First-principles data

- InP (F-43m) with Zr replacing 3.12% of the In atoms (6.1×10²⁰ cm⁻³), q = 0 dopants in a periodic supercell, undoped-host r2SCAN+rVV10 lattice parameters, -42m site symmetry, scalar-relativistic: TASK on r2SCAN geometries (remark: not checked against measurements; another form is close in energy, and other methods may prefer it) mean energy of the second-lowest majority-spin zirconium d level in the conduction band above the valence band maximum 2.79 eV, lowest energy of the second-lowest majority-spin Zr d-like level lying in the conduction band, measured from the valence-band maximum 2.48 eV, top of the second-lowest majority-spin Zr d level in the conduction band above the valence band edge 3.08 eV, zirconium (Zr) d level filling, second-lowest majority-spin level in the conduction band 0.0 %, Zr site projection of the second-lowest spin-majority Zr d-derived conduction-band state 32 %